1. AuAg9In2 (P4/mmm, No. 123): MACE-MPA-0 (machine-learned potential) polycrystalline shear modulus in the Voigt-Reuss-Hill approximation 21.17 GPa, Hill-averaged Young's modulus 58.19 GPa, elastic modulus C11 92.77 GPa, elastic modulus C12 68.25 GPa, elastic modulus C13 69.95 GPa, elastic modulus C33 91.13 GPa
2. Ni2CuSn (P3m1, No. 156), -4.5% biaxial strain in the (0001) plane: LDA DOS within ~0.4 eV of EF 0.562 states/eV per atom
3. VTiTaC3 (I4mm), +0.8% biaxial strain in the (001) plane: r2SCAN DOS within ~0.2 eV of EF 0.427 states/eV per atom
4. CaHfO2S (P4/mmm, No. 123), at 3 GPa: PBE cell parameter a 4.053 angstrom, c-axis lattice parameter 5.088 angstrom, mass density 5.616 g/cm3, mean nearest-neighbor separation 2.298 angstrom, shortest O nearest-neighbour distance 2.026 angstrom, longest O–neighbour distance in the first coordination sphere 2.026 angstrom
5. Ba2NbSnO6 (Pmm2, No. 25): MACE-MPA-0 (machine-learned potential) (remark: doubtful; without LO-TO splitting) maximum zone-center phonon frequency (no LO-TO splitting) 497 cm⁻¹
6. TaZr2Si3C6 (P3m1, No. 156): PBE (remark: doubtful: the average over energy may be far from the value at the Fermi level itself, and can even change the other way) DOS within ~0.4 eV of EF 0.185 states/eV per atom
7. KCdI2Br (P4/mmm, No. 123): SevenNet-0 (machine-learned potential) ΔEf -1.09 eV/atom
8. CaAl2HfO6 (R32, No. 155), at 7.5 GPa: LDA calculated smallest valence-to-conduction band gap at the same k-point 4.006 eV